Simulation summary

HSE06 with a spin-orbit shift predicts that arsenene on BiClTe has a calculated energy gap of BiClTe of 1.337 eV and a calculated energy gap of arsenene of 2.117 eV.
HSE06 with a spin-orbit shift gives a BiTeI/MoSe$_2$ van der Waals heterostructure a calculated energy gap of MoSe$_2$ of 1.795 eV and a calculated energy gap of BiTeI of 0.974 eV.